DFT results

r²SCAN gives tetragonal TiNb2Ga (P4_2/mmc, #131) a V/N of 16.9 Å3/atom.